First-principles data

According to HSE, HgCr2O4 (I41/amd) (-3% biaxial strain in the (100) plane) has a magnetization M of 0.00 Bohr magnetons per atom.

At the LDA level, hexagonal W2Fe3As (P63/mmc) shows a magnetization M of 0.48 Bohr magnetons per atom.

At the HLE16 level, monoclinic AgVI4 (C2) shows a magnetization M of 0.00 Bohr magnetons per atom.

At the r²SCAN level, trigonal LaNiO6Br (P312) (remark: not the ground state; doubtful: two programs disagree under PBEsol) shows a magnetization M of 0.22 Bohr magnetons per atom.

At the r²SCAN level, Ti2AuAl (I4/mmm) (on the lattice of Hf2AuAl) shows a magnetization M of 0.48 Bohr magnetons per atom.

At the LDA level, cubic Co7Al (Fm-3m) shows a magnetization M of 1.17 Bohr magnetons per atom.

At the PBEsol+SOC level, cubic CrRh3 (Pm-3m) (under biaxial strain of -2% in the (001) plane) shows a magnetization M of 0.28 Bohr magnetons per atom.

At the r²SCAN level, Zr2CrIr2CuGa2 (P-4m2) shows a magnetization M of 0.38 Bohr magnetons per atom.

At the AM05 level, cubic Cs2IrF6 (Fm-3m) (under biaxial strain of +3% in the (111) plane) shows a magnetization M of 0.11 Bohr magnetons per atom.

According to vdW-DF, trigonal TiW3Co8 (P3m1) has a magnetization M of 0.01 Bohr magnetons per atom.

At the vdW-DF level, triclinic MnSeSN3Cl2 (P-1) shows a magnetization M of 0.25 Bohr magnetons per atom.

At the r²SCAN level, tetragonal Zr2TaMn3 (P4/mmm) (-0.8% uniaxial strain parallel to [001]) shows a magnetization M of 0.88 Bohr magnetons per atom.